First-principles data

NiZn$_2$Ga$_2$ (space group No. 69) | r2SCAN meta-GGA | magnetic moment: 0.00 μB/atom
Sr$_3$InGeI$_5$ (space group No. 156) | optB86b-vdW | magnetic moment: 0.00 μB/atom
YBiSe$_3$ (space group No. 62) | DFT (PBE) | magnetic moment: 0.00 μB/atom
K$_3$InAs$_2$ (space group No. 72) | r2SCAN meta-GGA | magnetic moment: 0.00 μB/atom
SrZn2Al2 (space group I4/mmm) | r2SCAN meta-GGA | magnetic moment: 0.00 μB/atom
ZnSO4 (space group C2221) | DFT (PBE) | magnetic moment: 0.00 μB/atom
GaVO4 (space group Fd-3m) | r2SCAN meta-GGA | magnetic moment: 0.00 μB/atom
KIrTe$_2$ (space group No. 166) | DFT (PBE) | magnetic moment: 0.00 μB/atom
MgNi$_3$O$_6$ (space group No. 146) | r2SCAN+U | magnetic moment: 0.20 μB/atom
LiBePO$_4$ (space group No. 82) | r2SCAN0 | magnetic moment: 0.00 μB/atom
Y6Ni16Si7 (space group Fm-3m) | r2SCAN meta-GGA | magnetic moment: 0.00 μB/atom
CuCr$_2$Se$_3$Cl (space group No. 166) | r2SCAN meta-GGA | magnetic moment: 0.86 μB/atom [experiment: CuCr2Se3Cl (spinel, Fd-3m): saturation moment per atom = 0.629 μB]
Sr2RuH4 (space group I4/mmm) | r2SCANh | magnetic moment: 0.00 μB/atom
BaCu6P2 (space group P4/mmm) | r2SCAN+rVV10 | magnetic moment: 0.00 μB/atom
KZnBi$_2$ (space group No. 139) | r2SCAN meta-GGA | magnetic moment: 0.00 μB/atom
WSbO$_5$F (space group No. 9) | r2SCAN meta-GGA | magnetic moment: 0.00 μB/atom